Crystal, Space group, System, Functional, Result, lab value
BaCa4Ge2N6, C2/m, -, HSE06, theoretical E_gap 3.26 eV, -
CuS2Zn, "R3m, #160", compare: mixture, LDA against the same mixture relaxed again, energy above the competing phase assemblage in the local-density approximation 45 meV/atom, -
CaGa2O4, Fd-3m, -, r²SCAN, incompressibility 166 GPa, -
Sn4Tl, "R-3m, #166", -, r²SCAN, net magnetization 0.00 Bohr magnetons per atom, -
strontium germanate (SrGeO3), "Pm-3m, #221", temperature: 300, "Boltzmann equation in PET-MAD, on a structure that the potential relaxed and DFT didn't", "average lattice thermal conductivity at 300 K from the Boltzmann transport equation with a machine-learned potential 11.30 W/m·K; lattice thermal conductivity along the most conductive direction at 300 K from the Boltzmann transport equation with a machine-learned potential 11.30 W/m·K; LTC in the most thermally resistive direction at 300 K from the phonon Boltzmann equation with MLIP force constants 11.30 W/m·K; max/min LTC anisotropy at 300 K (MLIP-BTE) 1.00; isotropic average of κl at 300 K in the absence of isotopic disorder (MLFF-based Boltzmann transport calculation) 11.42 W/m·K; phonon ⟨Γ/ω⟩ at 300 K (MLIP, BTE) 2.71 %", -
Cl5HW2, "Cm, #8", -, r2SCAN+U+rVV10, net magnetization 0.00 Bohr magnetons per atom, -
AgLiPbTe2, "P3m1, #156", "gap: HSE06, wavelength: 365, period: 100, width: 30, height: 150", "Meep, on r2SCAN with the gap of HSE06", wire-grid PER at 365 nm 44.3 dB; transmission of the wire grid at 365 nm 62 %, -
cadmium selenide (CdSe), "Pm-3n, #223", -, r²SCAN, mass density 4.44 g/cm^3; decomposition energy ΔEd (compound minus competing phases) 106 meV/atom; atomization energy per atom 2.46 eV/atom, "CdSe (P63mc): density 5.74 g/cm³ (300 K), cohesive energy 2.46 eV per atom (Born-Haber cycle)"
half-Heusler PbPdZr, -, "temperature: 900, bands: hse06, carriers: holes, doping: 19", r2SCAN's bands fitted to HSE06's (with spin-orbit coupling), "band-gap energy of the bands employed, from HSE06 with spin-orbit coupling (SOC) 0.48 eV", -
Au4CuSn, "R3, #146", -, r²SCAN, current spin polarization P (majority minus minority) 0.00 %; minimum directional plasma frequency 5.66 eV; intraband plasma frequency maximised over crystal directions 6.23 eV; resistivity × mean free path (ρλ) 13.1 10⁻¹⁶ Ω m²; product of bulk resistivity and mean free path along the most favourable axis 11.9 10⁻¹⁶ Ω m²; resistivity scaling figure of merit ρ0 × λ (worst axis) 16.3 10⁻¹⁶ Ω m², -
AlH12IrY2, "I-42d, #122", -, r²SCAN, net magnetization 0.00 Bohr magnetons per atom, -
FeCo2, P-3m1, -, "phonons alone in PBEsol, with the spins held in order, at 300 K", "electron-phonon resistivity ρe-ph at T = 300 K 6.08 μΩ cm; electronic mean free path ℓ (300 K, phonon scattering only) 28.9 nm", -